Calculated properties

RPBE on r2SCAN+rVV10 geometries run on MFM capacitor at 0 V (ferroelectric: Pca21 Hf₀.₅Zr₀.₅O₂ (111), both electrodes: Pt (111)), 6 cation planes thick, ordered alloy, fcc Pt strained to fit the film, abrupt single-domain model, polarization counted from cubic fluorite, with 1 O added for each outermost cation at its top interface, polarized away from the top interface (remark: not checked against measurements; an electrode reconstructed; an electrode reconstructed in the reference capacitor) finished: n-type Schottky barrier shift at the top interface with respect to the stoichiometric case = 0.60 eV
TASK on r2SCAN+rVV10 geometries run on shorted metal-ferroelectric-metal structure of Pca2_1 Hf₀.₅Zr₀.₅O₂(001) with Ti-terminated TiN(111) as top and bottom electrodes, 8 cation planes thick, ordered alloy, rock-salt TiN strained to fit the film, abrupt single-domain model, polarization counted from cubic fluorite, with Zr in place of all the outermost cations at its top interface, polarized toward the top interface (remark: not checked against measurements; electrons in the film probably pin an interface's barrier; the reference film became distorted at an interface) finished: n-type Schottky barrier shift at the top interface with respect to the stoichiometric case = -0.13 eV
RPBE on r2SCAN+rVV10 geometries run on a shorted capacitor of polar (Pca21) ZrO2 (001) between Ti-ended TiN(111) electrodes, 8 cation planes thick, rock-salt TiN strained to fit the film, abrupt single-domain model, polarization counted from cubic fluorite, with 1/2 O added and 1/2 H added for each outermost cation at its top interface, polarized away from the top interface (remark: not checked against measurements; a band edge is near the Fermi level in r2SCAN+rVV10, so carriers may spill into the film; electrons in the film probably pin an interface's barrier; a band edge is near the Fermi level in r2SCAN+rVV10, so carriers may spill into the film in the reference capacitor; electrons in the film probably pin an interface's barrier in the reference capacitor) finished: n-type Schottky barrier shift at the top interface with respect to the stoichiometric case = -0.01 eV
TASK on r2SCAN+rVV10 geometries run on MFM capacitor at 0 V (ferroelectric: Pca21 Hf₀.₅Zr₀.₅O₂ (111), both electrodes: Ir (111)), 6 cation planes thick, ordered alloy, fcc Ir strained to fit the film, abrupt single-domain model, polarization counted from cubic fluorite, with 1/2 O removed for each outermost cation at its top interface, polarized away from the top interface (remark: not checked against measurements) finished: n-type Schottky barrier shift at the top interface with respect to the stoichiometric case = -0.20 eV